Calculated properties

With r2SCAN, we obtain for Ti<sub>3</sub>RhC<sub>2</sub> (P6<sub>3</sub>/mmc) an interband imaginary permittivity ε″ at 0.5 eV of 56, an interband imaginary permittivity ε″ at 0.75 eV of 48, an interband imaginary permittivity ε″ at 1 eV of 29, an interband imaginary permittivity ε″ at 1.25 eV of 22, an interband imaginary permittivity ε″ at 1.5 eV of 25 and an interband imaginary permittivity ε″ at 2 eV of 23. Calculations on Ca<sub>6</sub>Mg<sub>2</sub>O (Fm-3m) with r2SCAN yield an interband imaginary permittivity ε″ at 3 eV of 2.6 and an interband imaginary permittivity ε″ at 5 eV of 2.2. Calculations on Ta<sub>2</sub>MoB<sub>6</sub> (P6/mmm) with r2SCAN yield an interband imaginary permittivity ε″ at 3 eV of 8.7 and an interband imaginary permittivity ε″ at 5 eV of 9.3. Calculations on Y6P2Te3S (C2/m) with r2SCAN+rVV10 yield an interband imaginary permittivity ε″ at 3 eV of 4.9 and an interband imaginary permittivity ε″ at 5 eV of 9.1. Calculations on Co<sub>3</sub>AuAl<sub>4</sub> (P4/mmm) with r2SCAN yield an interband imaginary permittivity ε″ at 0.5 eV of 27, an interband imaginary permittivity ε″ at 0.75 eV of 13, an interband imaginary permittivity ε″ at 1 eV of 9.8, an interband imaginary permittivity ε″ at 1.25 eV of 8.8, an interband imaginary permittivity ε″ at 1.5 eV of 7.1 and an interband imaginary permittivity ε″ at 2 eV of 9.9. Calculations on CoRh<sub>4</sub>Al<sub>5</sub> (P4/mmm) with r2SCAN yield an interband imaginary permittivity ε″ at 3 eV of 12 and an interband imaginary permittivity ε″ at 5 eV of 5.6. Calculations on Pd<sub>5</sub>In<sub>6</sub> (Immm) with r2SCAN yield an interband imaginary permittivity ε″ at 0.5 eV of 167, an interband imaginary permittivity ε″ at 0.75 eV of 53, an interband imaginary permittivity ε″ at 1 eV of 24, an interband imaginary permittivity ε″ at 1.25 eV of 13, an interband imaginary permittivity ε″ at 1.5 eV of 8.9 and an interband imaginary permittivity ε″ at 2 eV of 9.8. With r2SCAN, we obtain for SrHg<sub>3</sub> (P6<sub>3</sub>/mmc) an interband imaginary permittivity ε″ at 0.5 eV of 105, an interband imaginary permittivity ε″ at 0.75 eV of 37, an interband imaginary permittivity ε″ at 1 eV of 17, an interband imaginary permittivity ε″ at 1.25 eV of 11, an interband imaginary permittivity ε″ at 1.5 eV of 7.0 and an interband imaginary permittivity ε″ at 2 eV of 9.2.